Calculations on an O atom (in C4H9O; bonded to C, and to Hf of the surface) of reacted tBuOH (split into C4H9O (on Hf) and H (on O)) on pristine (-111) facet of m-HfO$_{2}$ (adsorbed at an areal density of 0.76/nm²) with r2SCAN on r2SCAN+rVV10 geometries (remark: other products may be lower) yield an initial-state Bader charge of O (no core hole) of -1.23 e, a Bader charge on O in the core-hole state, including the charge of the hole of -0.72 e and a Bader electrons gained by the adsorbate upon core-hole creation (overestimates the charge transfer) of 0.28.